PBEsol on HSE06 geometries predicts that interstitial Ti in wurtzite GaN (space group P63mc) (charge +2, spin 1, about C3v symmetry, nucleus: Ga with 4 N at 1.82 to 2.12 Å and 1 Ti at 2.34 Å, 2.34 Å from the atom with the most spin, mean of 3 alike) (remark: the isotropic part lacks core polarization) has a ⁶⁹Ga isotropic hyperfine coupling of 89.5 MHz and a ⁶⁹Ga anisotropic hyperfine parameter b (A∥ = a + 2b) of 8.41 MHz.